Simulation summary

O1-CoO2, ultrathin sheet, 3L | rev-vdW-DF2 | density of states within about 0.2 eV of the Fermi level 0.862 states/eV per atom | spin polarisation near the Fermi level -51.80 % | largest spin moment on one atom 0.642 μB
cuprite Cu2O, N at the O position, with 25% nitrogen | DFT (PBE) | lattice constant a 4.292 Å | mean distance from the doped site to its 4 nearest neighbours 1.828 Å | change in volume per atom -1.173 %